Computed values

Formula & Case & Theory & Remark & Result \\
\hline
atomic Br adsorbed on bare C54-TiSi2(001) & coverage 0.64 per nm² & vdW-DF2 & not checked against measurements; the clean slab may have lower forms; the thin slab distorts; the surface is metastable, as it has a lower form; a bond of the surface opens & adsorption energy, defined as E(adsorbate/surface) − E(surface) − E(free adsorbate) -3.18 eV; binding energy relative to ½ Br$_{2}$ (negative = more stable than ½ Br$_{2}$) -2.12 eV \\
the reaction N(CH3)2* → CH3NCH2* + H* on Si-terminated tetragonal WSi2(112) & - & rev-vdW-DF2 & this method missed its lab check & barrier height from the adsorbed reactant to the transition state 1.16 eV \\
a free-standing (001) film of 6 cation layers cut from antipolar orthorhombic (Pbca) ZrO2 & indexed on a 10.1 × 5.3 × 5.1 Å cell, with 5 H2O taken up on each face per 53 Å² cell & one-shot HSE06 on r2SCAN+rVV10 orbitals and geometries & the same calculation in r2SCAN+rVV10 missed its lab check & surface energy γ (mean of both faces, relative to the crystal and free H2O at 0 K) -0.24 J/m2; energy of adsorption on the initially bare film, per H$_{2}$O (negative when energetically favoured) -1.265 eV \\
bare Ru(0001) & isopropoxodimethylaluminium adsorbed on a full inhibitor layer of butanethiol (bound by BuSH → C4H9S* + ½ H2; 5.7 per nm²), less one molecule per cell,, 1.57 nm² cell & transition-state theory on optB88-vdW//r2SCAN+rVV10 & not checked against measurements; with estimated vibrations & log10 of the first-order rate constant for molecular desorption in s⁻¹ at 150 °C 9.8; log10 of the first-order rate constant for molecular desorption in s⁻¹ at 250 °C 11.3; log10 of the first-order rate constant for molecular desorption in s⁻¹ at 350 °C 12.3 \\
bare TiN(100) versus amorphous SiO2 with 4.1 OH per nm² & initial uptake of MoOF4 after the inhibitor butanethiol (100 Pa; a layer with a one-molecule gap in each cell wherever it stays), precursor at 10 Pa & transition-state theory on r2SCAN+rVV10 (no better than guessing on published processes) & this method missed its lab check on sticking probabilities; first steps on ideal surfaces, not a film's selectivity; one patch of a glass that a learned potential made; the slab has a lower form; this approach missed its lab check on selectivity; uptake on TiN(100) is rough & orders of magnitude in uptake-rate ratio, TiN(100) over SiO$_{2}$, at 250 °C 0.0 \\
the gas-phase reaction Zr(SiH3)(OMe)3 → Zr(OMe)3 + SiH3 & - & a collision-limit estimate on ωB97M(2)//PBE0-D3(BJ) & not checked against measurements & upper-bound log10 k(p→∞) at 200 °C, with k in s⁻¹ -9.9; upper-bound log10 k(p→∞) at 300 °C, with k in s⁻¹ -5.0; upper-bound log10 k(p→∞) at 400 °C, with k in s⁻¹ -1.5 \\
MFM capacitor at V = 0 (film: Pca21 Hf$_{0.5}$Zr$_{0.5}$O$_{2}$ (001), both electrodes: IrO$_{2}$ (100) with O termination) & 4 cation planes thick, ordered alloy, rutile IrO2 strained to fit the film, abrupt single-domain model, polarization counted from cubic fluorite, polarity named as it started, at the interface that the polarization points toward & r2SCAN+rVV10 & not checked against measurements; the film distorted out of its phase; the film reconstructed here & interlayer spacing between the last cation layer of the film and the first electrode layer 1.65 Å; vertical buckling in the electrode's terminating layer at the interface 0.50 Å; Bader charge summed over the near half of the electrode, per interface area -1.50 e/nm²; average atoms-in-molecules (AIM) charge q(O) of the film's outermost oxygen -1.13 e; maximum height of the film's O atoms above its outermost cation plane 1.26 Å \\
Σ39 (111) twist grain boundary in fcc Al & - & DFT (PBEsol) & the same calculation in r2SCAN missed its lab check & grain boundary energy 0.246 J/m2 \\